Calculated properties

HSE06 gives Ga4TeSe3 in Cm a calculated band gap Eg of 1.76 eV.
r²SCAN gives V_O (q = 0) in Li6Cu8ZnMo12O48 in P1 (O-rich limit) a defect formation enthalpy ΔHf of 1.95 eV.
r²SCAN gives U2Pt2Cd in P4/mbm a calculated band gap Eg of 0.00 eV.
DD-RSH-CAM gives AgMg2GaSe4 in Pmn21 a calculated fundamental gap at the DD-RSH-CAM level of 3.27 eV.
r2SCAN+rVV10 gives Mg3In2Se6 in R3 a magnetization M of 0.00 μB/atom.
r²SCAN gives Zr2TaC3 in I4/mmm a magnetization M of 0.00 μB/atom.
HSE06 gives HfSn2O6 in Pbcn a calculated band gap Eg of 4.26 eV.
r²SCAN predicts that LuSc(BO3)2 in R-3 has a volume per atom of 10.6 Å^3/atom.
r²SCAN gives La3Ti2N6 in I4/mmm a shear modulus of 78 GPa and an elastic modulus of 201 GPa.
r²SCAN gives the SrCaSi3(101) surface in Cmcm a γ_surf of 0.65 J/m^2.
r2SCAN+rVV10 predicts that AuAlTeS in Cc has a crystallographic density Dx of 6.34 g/cm3, an energy relative to the most stable decomposition products of 130 meV atom⁻¹ and an energy of cohesion of 3.81 eV per atom.
r2SCAN+rVV10 gives Cd2TeSe in P-4m2 an elongation of the equilibrium crystal shape of 1, a flatness of the Wulff polyhedron of 1.009, a fraction of the Wulff shape covered by the predominant {hkl} family of 64 %, a Wulff-shape surface energy Σγ_hkl A_hkl/ΣA_hkl of 0.40 J/m^2, a ΔEf (5 nm particle) of -0.506 eV per atom and an equilibrium crystal shape (ECS) sphericity Ψ of 0.92.
r²SCAN gives Bi3TeO7 in C2221 a crystallographic density Dx of 8.54 g/cm3, an energy relative to the most stable decomposition products of 136 meV atom⁻¹, an energy of cohesion of 3.78 eV per atom and a DOS(EF) of 0.14 per eV per atom.
r²SCAN predicts that MgTi4N5 in R-3m has a crystallographic density Dx of 4.95 g/cm3, an energy relative to the most stable decomposition products of 8 meV atom⁻¹, an energy of cohesion of 6.24 eV per atom and a DOS(EF) of 0.32 per eV per atom.
r²SCAN gives Ti5Nb3 in Pmm2 a shear modulus of 29 GPa and an elastic modulus of 81 GPa.
the study of a defect in DD-RSH-CAM (with r2SCAN+rVV10's lattice and size correction) predicts that interstitial H in Cd2ZnSe3 in Imm2 has a DD-RSH-CAM acceptor transition level of the defect relative to the valence band maximum of 1.98 eV, a DD-RSH-CAM depth of the defect's deepest level from the nearer band edge of 0.26 eV, a Hi donor transition level below the CBM, calculated with DD-RSH-CAM of 0.26 eV and a ΔE_form(H_i, q = +1, EF = E_VBM) from DD-RSH-CAM with a H2(g) reservoir of 0.37 eV.